Crystal	Space group	Theory	Result
Ca₈AgAu₂	Cm	r²SCAN	average Bader charge of Ca 1.09 e; average Bader charge of Ag -2.57 e; average Bader charge of Au -3.08 e
In₃TeI₇	P3m1	r2SCAN+rVV10	centroid of the occupied Te 5p PDOS (E_VBM = 0) -1.39 eV; number of electrons in occupied 5p states per I atom 5.2; centroid of the occupied I 5p PDOS (E_VBM = 0) -1.56 eV
CaSiN2	Pbca	r²SCAN	nearest-neighbour Si–N distance 1.73 Å; nearest-neighbour Ca–N distance 2.40 Å
CaMg5	P6/mmm	r²SCAN	electron population outside the atomic regions per formula unit 4.22
Ta₆MnFe₅	Immm	r²SCAN	stiffness matrix element C11 332 GPa; stiffness matrix element C12 154 GPa; stiffness matrix element C13 170 GPa; stiffness matrix element C22 351 GPa; stiffness matrix element C23 156 GPa; stiffness matrix element C33 327 GPa
Ba4Sn3O10	I4/mmm	GW (G₀W₀@r2SCAN)	computed bandgap energy 3.53 eV
Ba₂RhTiO₆	Fm-3m	r²SCAN	shear modulus 103 GPa; elastic modulus 259 GPa; Poisson ratio (ν) 0.26; theoretical density 6.79 g/cc; bulk modulus −V(∂P/∂V) 178 GPa; universal elastic anisotropy (A_U) 0.02
Rb2Ba3Br8	C2/m	r2SCAN+rVV10	number of electrons in occupied 4p states per Rb atom 6.0; centroid of the occupied Rb 4p PDOS (E_VBM = 0) -8.78 eV; number of electrons in occupied 5p states per Ba atom 6.0; centroid of the occupied Ba 5p PDOS (E_VBM = 0) -10.78 eV; number of electrons in occupied 4p states per Br atom 5.8; centroid of the occupied Br 4p PDOS (E_VBM = 0) -0.63 eV
YHf₂Ga₄	I4/mmm	r²SCAN	average Bader charge of Y 1.60 e; average Bader charge of Hf 1.04 e; average Bader charge of Ga -0.92 e
NaPb₂RhO₆	R3	r²SCAN	solar absorptance α_s (opaque) 72 %; luminous transmittance T_lum for a 10 nm thin film 57 %; hyperbolic bandwidth 0.00 eV; average imaginary part of the interband relative permittivity (800–2500 nm) 9.2
CsS₂AtO₈	C2/m	r²SCAN	Cs-site V_zz -2.13 ×10²¹ V/m²; electric field gradient asymmetry η at the cesium nucleus 0.17; Cs quadrupolar coupling constant C_Q (absolute value) 0.176 MHz; highest-frequency Cs NQR line 0.038 MHz; S-site V_zz -5.29 ×10²¹ V/m²; electric field gradient asymmetry η at the sulfur nucleus 0.43
CoPd₉Pt₂	P4/mmm	r²SCAN	mean atomic volume 14.8 Å³/atom
SrCoTeO5	C2/c	r2SCAN+U	mean atomic volume 13.6 Å³/atom
Ba₂Cu₃Ge₅	Ibam	r²SCAN	interband imaginary permittivity ε″ at 0.5 eV 79; interband imaginary permittivity ε″ at 0.75 eV 44; interband imaginary permittivity ε″ at 1 eV 33; interband imaginary permittivity ε″ at 1.25 eV 19; interband imaginary permittivity ε″ at 1.5 eV 18; interband imaginary permittivity ε″ at 2 eV 17
NaCuScTe₃	P2₁/m	r2SCAN+rVV10	density of states at the Fermi level 0.35 per eV per atom
LaAtBr₂	P2₁/m	r2SCAN shifted to the HSE06 gap with spin–orbit coupling	index of refraction along a at a wavelength of 589 nm 2.24; n (E ∥ b, λ = 589 nm) 2.38; RI (λ = 589 nm, ⊥ ab plane) 2.40
Na2PbVBr6	R3	HSE06	computed minimum vertical gap between the valence and conduction bands 3.51 eV; computed E_g^SOC 2.93 eV
MnFeRu₄Ga₂	P4/mmm	r²SCAN	3d-projected local density of states at the Fermi level per eV per manganese atom 0.41; 3d-projected local density of states at the Fermi level per eV per iron atom 0.29; 4d-projected local density of states at the Fermi level per eV per ruthenium atom 0.83; 4s-projected local density of states at the Fermi level per eV per gallium atom 0.019; 4p-projected local density of states at the Fermi level per eV per gallium atom 0.082
Sr₂InSbS₅	Cmc2₁	r2SCAN+rVV10	mean Sr Bader volume 18.9 Å^3; mean In Bader volume 17.6 Å^3; mean Sb Bader volume 20.2 Å^3; mean S Bader volume 29.1 Å^3
HoCr₂Si₂	I4/mmm	r²SCAN	Cr-site V_zz 2.19 ×10²¹ V/m²; electric field gradient asymmetry η at the chromium nucleus 0.00; Cr quadrupolar coupling constant C_Q (absolute value) 7.93 MHz; highest-frequency Cr NQR line 3.96 MHz; Si-site V_zz 1.77 ×10²¹ V/m²; electric field gradient asymmetry η at the silicon nucleus 0.00
V₂FeRuSb₂	Pm	r²SCAN	computed E_g^SOC 0.00 eV
NaPO3NH3	P63	HSE06	computed minimum vertical gap between the valence and conduction bands 7.06 eV; computed E_g^SOC 7.06 eV
Ta2Mn4Al3C3	C2/c	r²SCAN	maximum spin moment within an atomic sphere 2.15 Bohr magnetons; energy difference E_non-AM − E_AM between the most stable non-altermagnetic and altermagnetic orders -25 meV per magnetic atom
Pa₈TiS₁₇	C2/m	r²SCAN	mean atomic volume 22.4 Å³/atom